First-principles data

| crystal | symmetry | case | functional | remark | result | expt. |
|---|---|---|---|---|---|---|
| AsGa2InSb2 | I-4m2, #119 | Sn_In defect, 1 out of 5 | DFT (PBEsol) | doubtful | substitution energy 0.24 eV | - |
| Ge2Sn | C2/m, #12 | - | DFT (PBEsol) | - | density of states within about 0.2 eV of the Fermi level 0.049 states/eV per atom | - |
| C6Nb3Sr | R3m, #160 | - | DFT (PBE) | - | density of states within about 0.4 eV of the Fermi level 0.372 states/eV per atom | - |
| ordered Hf0.5Ti0.5Si2 | Amm2, #38 | V_Ti^0 defect, 30-site supercell, all Δμ = 0 relative to the elemental phases | DFT (PBE) | doubtful: it includes the strain energy of another functional's geometry | formation energy 2.46 eV | - |
| δ′-NNb | P6_3/mmc, #194 | (10-10) facet, 5.1 Å thick layer | DFT (PBE) | - | work function 3.39 eV | NNb (phase not stated): work function = 3.92 eV |
| O8Rb3Ta | I-42m, #121 | - | MACE-MPA-0 (machine-learned potential) | - | bulk modulus 37 GPa | - |
| B2 KCl | Pm-3m | - | r2SCAN meta-GGA | - | formation energy -2.17 eV/atom | KCl (Fm-3m): formation enthalpy = -436 kJ/mol (standard enthalpy) |
| AlIn2N3 | - | (100)-oriented film, thickness t ≈ 10 Å (ordered-cell indices), Sb substitution at the outermost In sites | HSE06@PBE | - | ionization energy 5.63 eV | - |
| NbPS | Immm | (001) surface, 17.8 Å film | PET-OMat-S (machine-learned potential) | - | surface energy 1.37 J/m2 | - |
| Nb4C3 | R3m | (11-20) surface, 6.2 Å film | DFT (PBEsol) | - | calculated band gap 0.00 eV | - |
| InN | F-43m, #216 | (110) facet, 7.1 Å thick layer | r²SCAN+D3(BJ) | doubtful: it includes the strain energy of another functional's geometry | surface energy 1.70 J/m2 | - |
| Hf3S4Se2 | - | Zr_Hf defect (next to 5 S and 1 Se) in a sheet, 1 out of 9 | DFT (PBEsol) | - | lattice constant a 3.645 Å; lattice constant b 18.92 Å; height between the outermost atoms 3.228 Å; mean distance from the doped site to its 6 nearest neighbours 2.572 Å; change in area per atom 0.215 % | - |
| Sr3P4 | Fdd2 | (010) surface, 8.6 Å film | optB88-vdW | doubtful: it includes the strain energy of another functional's geometry | surface energy 0.72 J/m2 | - |
| Al2As3Ga | Immm, #71 | - | DFT (PBEsol) | - | bulk modulus 87 GPa | - |
| Bi3SbTe6 | Cm | sheet, 2 layers | r²SCAN+D3(BJ) | doubtful | ionization energy 5.22 eV | - |
| Ag3Ta2W3 | R-3m, #166 | - | DFT (PBE) | - | formation energy 0.76 eV/atom | - |
| NbW2 | I4/mmm, #139 | V_W^0 defect, 27-atom host supercell | DFT (PBE) | - | density of states within about 0.4 eV of the Fermi level 0.586 states/eV per atom | - |
| KO6RbW2 | Fm-3m, #225 | - | DFT (PBEsol) | doubtful: the cell and its end members may not have kept one structure | energy of mixing from KWO3 and RbWO3 in the Pm-3m structure 1.865 meV/atom | - |
| Al5P2As3 | Cm | neutral P vacancy (site 1 of 2), 30-atom cell | DFT (PBE) | doubtful | net spin moment of the cell 0.333 μB; largest spin moment on one atom 0.028 μB | - |
| monoclinic AlGaO3 | C2/m, #12 | - | WC | - | volume 10.2 Å³/atom | - |
| Janus SnSSe | P3m1 | sheet, 2 layers | r²SCAN+rVV10 | doubtful | ionization energy 6.20 eV | - |
| LaY | R3m, #160 | (11-20) facet, 3.7 Å thick layer | DFT (PBEsol) | - | work function 1.88 eV | - |
| ordered Ge0.25Si0.75 | P3m1, #156 | (11-20) facet, slab thickness 7.7 Å, H-passivated | r2SCAN meta-GGA | - | ionization energy 5.00 eV | - |
| CuAuSn | I4/mmm | (001) surface, 12.8 Å film | DFT-LDA | - | work function 4.71 eV | - |
| ordered InSb0.75P0.25 | P-43m, #215 | - | r2SCAN meta-GGA | - | lattice constant a 6.392 Å | - |
| AgLiTi2 | P4mm, #99 | - | DFT (PBE) | - | lattice constant a 2.893 Å; lattice constant c 8.327 Å | - |
| willemite-II N4Si3 | I-43d, #220 | Li_i^0 defect, 28-atom host supercell | DFT (PBE) | doubtful | net spin moment of the cell 0.110 μB; largest spin moment on one atom 0.005 μB | - |
| LaSSbZn | P4/nmm, #129 | Zr_La defect, 1 out of 8 | DFT (PBE) | - | substitution energy 1.85 eV | - |
| stishovite (O2Si) | - | (001) facet, 6.7 Å thick layer | DFT (PBEsol) | - | electron affinity 4.54 eV | O2Si (amorphous): electron affinity = 0.9 eV (298 K) |
| rock-salt TiN | Fm-3m | O substituting for N, 1 in 16 | DFT (PBEsol) | - | density of states within about 0.4 eV of the Fermi level 0.391 states/eV per atom | - |
| MgZn3S2Te2 | P3m1 | - | DFT (PBE) | - | volume 25.5 Å³/atom | - |
| BaO6SrTi2 | I4mm, #107 | - | DFT (PBEsol) | - | density 5.615 g/cm³; mean distance to the nearest neighbour 2.082 Å; lattice constant a 5.564 Å; lattice constant c 7.960 Å; mean distance from Ba to its 12 nearest neighbours 2.794 Å; mean distance from Sr to its 12 nearest neighbours 2.794 Å | - |